{"formula": "aniline adsorbed on GaN(0001), with three F for every four top Ga atoms", "case": "0.95 intact molecules per nm²", "xc": "r²SCAN+rVV10", "remark": "the slab has an unscreened polarization field; a bond of the surface opens", "minimum N-Ga distance between adsorbate N and surface Ga [Å]": 2.02, "smallest H-acceptor separation among adsorbate-donated N-H···F hydrogen bonds [Å]": 2.10, "maximum change in C–N bond length upon adsorption [Å]": 0.033, "largest change in carbon-carbon bond length on adsorption [Å]": 0.026, "maximum change in N–H bond length upon adsorption [Å]": 0.023}